When a Ga atom (bonded to 4 O at 1.79 to 1.88 Å) (the lower in coupling of 2 such) in amorphous gallium zinc oxide with an atomic Ga:Zn ratio of 5:1 (quenched structure 8, no defects) is calculated with HSE06 on r2SCAN geometries (remark: such values missed their lab check; a learned potential made the glass), the ⁷¹Ga quadrupole coupling constant (C_Q) is -19.1 MHz.

We ran r2SCAN on a Ga atom (bonded to 4 O; to 5 O without the defect; 2.37 Å from the defect) at an O vacancy holding one H (charge -1; as H on metal; the missing O was bonded to 3 Ga and 1 Zn; nearest metals Ga at 1.5 Å, Ga at 1.8 Å, Zn at 2.2 Å, Ga at 2.4 Å and Zn at 3.4 Å) in In-Ga-Zn oxide (amorphous, 1:4:1 metal atomic ratio) (remark: such values missed their lab check; a learned potential made the glass; it may ionize in a larger cell; metals trap two of the electrons, and in HSE06 such forms are almost never as stable as charge +1) and found that its ⁷¹Ga quadrupole coupling constant (C_Q) is -17.5 MHz and its EFG asymmetry parameter η is 0.89.

When a Ga atom (bonded to 4 O; 2.59 Å from the defect) at interstitial H (charge -1; as a hydroxyl; nearest metals Ga at 2.5 Å, Ga at 2.6 Å, In at 2.7 Å, In at 3.2 Å and Ga at 3.2 Å) in amorphous In-Ga oxide (In:Ga = 1:2) is calculated with r2SCAN (remark: such values missed their lab check; a learned potential made the glass; metals trap two of the electrons, and in HSE06 such forms are almost never as stable as charge +1), the ⁷¹Ga quadrupole coupling constant (C_Q) is 17.1 MHz and the EFG asymmetry parameter η is 0.12.

When a Ga atom (bonded to 5 O; 2.89 Å from the defect) at interstitial H (charge +1; as a hydroxyl; nearest metals Ga at 2.5 Å, Ga at 2.5 Å, Ga at 2.8 Å, Ga at 2.9 Å and Ga at 3.2 Å) in Ga2O3 (amorphous) is calculated with LAK on r2SCAN geometries (remark: such values missed their lab check; a learned potential made the glass; includes a lasting rearrangement of the glass), the ⁷¹Ga quadrupole coupling constant (C_Q) is 17.1 MHz.

We ran LAK on r2SCAN geometries on a Ga atom (bonded to 4 O; 3.07 Å from the defect) (the higher in coupling of 2 such) at an O vacancy (charge +2; the missing O was bonded to 2 Ga and 1 Zn; nearest metals Ga at 1.8 Å, Zn at 2.3 Å, Ga at 2.4 Å, Ga at 3.1 Å and Ga at 3.1 Å) in amorphous gallium zinc oxide with an atomic Ga:Zn ratio of 2:1 (remark: such values missed their lab check; a learned potential made the glass; the sign means little, as η is near 1) and found that its ⁷¹Ga quadrupole coupling constant (C_Q) is 8.3 MHz.

When a Ga atom (bonded to 4 O; 3.93 Å from the defect) at an O vacancy with one H 3.3 Å away (charge -1; as H on metal; the missing O was bonded to 2 In and 2 Zn; the metals nearest to the vacant site are In at 1.6 Å, Zn at 1.8 Å, Zn at 2.0 Å, Zn at 2.3 Å and Zn at 3.6 Å) in In-Ga-Zn oxide (amorphous, 5:1:6 metal atomic ratio) is calculated with HSE06 on r2SCAN geometries (remark: such values missed their lab check; a learned potential made the glass; it may ionize in a larger cell; metals trap two of the electrons, and in HSE06 such forms are almost never as stable as charge +1), the ⁷¹Ga quadrupole coupling constant (C_Q) is -17.8 MHz.

We ran HSE06 on r2SCAN geometries on a Ga atom (bonded to 4 O; 3.47 Å from the defect) at an O vacancy (charge 0; the missing O was bonded to 2 Ga and 2 Zn; nearest metals Ga at 1.5 Å, Zn at 1.6 Å, Zn at 2.3 Å, Ga at 2.7 Å and Ga at 3.5 Å) in In-Ga-Zn oxide (amorphous, 1:3:6 metal atomic ratio) (remark: such values missed their lab check; a learned potential made the glass) and found that its ⁷¹Ga quadrupole coupling constant (C_Q) is -21.5 MHz.

When a Ga atom (bonded to 4 O at 1.83 to 2.00 Å) in In-Ga-Zn oxide (amorphous, 1:2:1 metal atomic ratio) (quenched structure 6, no defects) is calculated with HSE06 on r2SCAN geometries (remark: such values missed their lab check; a learned potential made the glass), the ⁷¹Ga quadrupole coupling constant (C_Q) is 28.3 MHz.

We ran HSE06 on r2SCAN geometries on a Ga atom (bonded to 5 O; 3.92 Å from the defect) at an O vacancy with one H 3.6 Å away (charge -1; as H on metal; the missing O was bonded to 1 Ga and 3 Zn; the metals nearest to the vacant site are Zn at 1.2 Å, Ga at 1.6 Å, Zn at 2.4 Å, Ga at 3.0 Å and Ga at 3.5 Å) in In-Ga-Zn oxide (amorphous, 1:3:2 metal atomic ratio) (remark: such values missed their lab check; a learned potential made the glass; metals trap two of the electrons, and in HSE06 such forms are almost never as stable as charge +1) and found that its ⁷¹Ga quadrupole coupling constant (C_Q) is -12.0 MHz.

We ran LAK on r2SCAN geometries on a Ga atom (bonded to 4 O; 3.16 Å from the defect) at an O vacancy holding two H (charge +2; as one H on metal and a hydroxyl; the missing O was bonded to 1 In and 2 Ga; nearest metals Ga at 1.8 Å, Ga at 1.9 Å, In at 2.5 Å, Ga at 3.2 Å and Ga at 3.6 Å) in amorphous indium gallium oxide with an atomic In:Ga ratio of 1:5 (remark: such values missed their lab check; a learned potential made the glass) and found that its ⁷¹Ga quadrupole coupling constant (C_Q) is -19.5 MHz.

We ran LAK on r2SCAN geometries on a Ga atom (neighbours O at 1.81, 1.84 and 1.85 Å; H at 1.61 Å; nearest metal Zn at 2.95 Å; 1.61 Å from the defect) at an O vacancy holding one H (charge +1; as H on metal; the missing O was bonded to 1 Ga and 3 Zn; nearest metals Zn at 1.9 Å, Ga at 2.0 Å, Zn at 2.0 Å, Zn at 2.4 Å and Zn at 3.1 Å) in amorphous gallium zinc oxide with an atomic Ga:Zn ratio of 1:5 (remark: such values missed their lab check; a learned potential made the glass; the sign means little, as η is near 1) and found that its ⁷¹Ga quadrupole coupling constant (C_Q) is -7.8 MHz and its EFG asymmetry parameter η is 0.95.

We ran HSE06 on r2SCAN geometries on a Ga atom (bonded to 4 O at 1.80 to 1.89 Å) in amorphous Ga-Zn oxide (Ga:Zn = 1:1) (defect-free, quenched sample 4) (remark: such values missed their lab check; a learned potential made the glass) and found that its ⁷¹Ga quadrupole coupling constant (C_Q) is 19.6 MHz.

When a Ga atom (bonded to 5 O; 2.70 Å from the defect) at an O vacancy (charge 0; the missing O was bonded to 3 In; nearest metals In at 1.9 Å, In at 2.0 Å, In at 2.6 Å, Ga at 2.7 Å and Ga at 3.2 Å) in In-Ga-Zn oxide (amorphous, 2:1:3 metal atomic ratio) is calculated with LAK on r2SCAN geometries (remark: such values missed their lab check; a learned potential made the glass), the ⁷¹Ga quadrupole coupling constant (C_Q) is 18.7 MHz.

When a Ga atom (bonded to 4 O; 2.21 Å from the defect) at an O vacancy with one H 3.4 Å away (charge -1; as H on metal; the missing O was bonded to 3 In and 1 Ga; the metals nearest to the vacant site are Ga at 1.5 Å, Zn at 1.9 Å, Ga at 2.2 Å, Zn at 3.2 Å and Ga at 3.3 Å) in InGaZnO4 (amorphous) is calculated with r2SCAN (remark: such values missed their lab check; a learned potential made the glass; metals trap two of the electrons, and in HSE06 such forms are almost never as stable as charge +1), the ⁷¹Ga quadrupole coupling constant (C_Q) is 24.4 MHz and the EFG asymmetry parameter η is 0.64.

We ran LAK on r2SCAN geometries on a Ga atom (bonded to 5 O; 3.17 Å from the defect) at an O vacancy (charge +2; the missing O was bonded to 1 In and 2 Ga; nearest metals Ga at 1.7 Å, Ga at 1.8 Å, In at 2.1 Å, Ga at 2.9 Å and Ga at 3.2 Å) in amorphous indium gallium oxide with an atomic In:Ga ratio of 1:1 (remark: such values missed their lab check; a learned potential made the glass; includes a lasting rearrangement of the glass; the sign means little, as η is near 1) and found that its ⁷¹Ga quadrupole coupling constant (C_Q) is -12.3 MHz.

When a Ga atom (bonded to 4 O; 3.21 Å from the defect) at an O vacancy holding two H (charge +2; as one H on metal and a hydroxyl; the missing O was bonded to 1 Ga and 2 Zn; nearest metals Ga at 1.9 Å, Zn at 2.0 Å, Zn at 2.5 Å, Ga at 3.3 Å and Zn at 3.4 Å) in In-Ga-Zn oxide (amorphous, 1:1:2 metal atomic ratio) is calculated with LAK on r2SCAN geometries (remark: such values missed their lab check; a learned potential made the glass), the ⁷¹Ga quadrupole coupling constant (C_Q) is -5.1 MHz.

We ran HSE06 on r2SCAN geometries on a Ga atom (bonded to 4 O; 3.01 Å from the defect) at an O vacancy with one H 2.4 Å away (charge -1; as H on metal; the missing O was bonded to 1 In, 1 Ga and 2 Zn; the metals nearest to the vacant site are In at 1.7 Å, In at 1.9 Å, Ga at 2.5 Å, In at 2.5 Å and In at 3.4 Å) in amorphous In-Ga-Zn oxide (In:Ga:Zn = 3:2:1) (remark: such values missed their lab check; a learned potential made the glass; it may ionize in a larger cell; metals trap two of the electrons, and in HSE06 such forms are almost never as stable as charge +1) and found that its ⁷¹Ga quadrupole coupling constant (C_Q) is 15.5 MHz.